DFT results

HSE06 run on Ag2ZnCdInGa [Pm], 2/2 superlattice (remark: doubtful: the cells may differ in a second way, such as a distortion that only some of them made, so their differences needn't come from the stated change) finished: density of states within about 0.4 eV of the Fermi level = 0.216 states/eV per atom
PBEsol run on SbP5 [Cm] finished: density of states within about 0.4 eV of the Fermi level = 0.168 states/eV per atom